Calculated properties

## Sc2GeO5 (001) surface (C2/c, monoclinic)
r2SCAN results
γ_surf: 1.13 J/m^2